Calculated properties

Crystal & Case & Theory & min. Mn-Ir interatomic distance, d_min [Å] & net Bader charge of the Mn solute atom [e] & Extra boundary-normal displacement of the grains compared with the clean boundary (positive = expansion) [Å] & Magnetic moment at the Mn solute site [Bohr magnetons] \\
\hline
Mn at the Σ5 (210)[001] symmetric tilt grain boundary in fcc Ir & substituting for Ir, 6.05 solute atoms per nm² & r²SCAN & 2.81 & 1.04 & 0.10 & 4.04 \\